Calculated properties

Formula  Symmetry  Case  Functional  Remark  Energy of formation [eV per atom]  experiment
V2CoIrNi2Si6  Pm  1 + 1 superlattice  rMS-RPBEl  doubtful: it includes the strain energy of another functional's geometry  -0.41  -
V2LuLaO8  I-4m2  1/1 superlattice  PBEsol  -  -3.07  -
WTa  Pm-3m  -  PBEsol  -  -0.10  -
NiPt2MnFe2  P4mm  -  PBEsol  not the ground state  -0.11  -
Ni2AuCuCo  Pmn21  2/2 superlattice  MACE-MPA-0 (machine-learned potential)  -  0.10  -
Ga2Pt4VZr  P-6m2  1/1 superlattice  r2SCAN  -  -0.80  -
HfRuSi  P-6m2  -  MACE-MPA-0 (machine-learned potential)  -  -0.69  -
AlGa2Ni2  P-3m1  -  LDA  doubtful: it includes the strain energy of another functional's geometry  -0.54  -
GaInZn2P2O2  Pm  2/2 superlattice  HSE06  doubtful: it includes the strain energy of another functional's geometry  -0.78  -
AuAgCuPt2Ba  Pma2  2/2 superlattice  r2SCAN  -  -0.38  -
NiAs-type AlAs  P63/mmc  -  LDA  doubtful: it includes the strain energy of another functional's geometry  -0.28  AlAs (F-43m): formation enthalpy -28 kcal/mol
CdSnTe2  P63mc  -  LDA  -  -0.14  -
laitakarite (Bi4Se2S)  -  -  HSE06+D3(BJ)  -  -0.31  -
AuCuRb2C4  P4/mmm  3/3 superlattice  r2SCAN  -  0.12  -
Fe2Pt2NiAuCu2  P-4m2  2 + 2 superlattice  LDA  -  -0.04  -
Cu2AgI2Br2  Cmm2  1/1 superlattice  WC  doubtful: it includes the strain energy of another functional's geometry  -0.35  -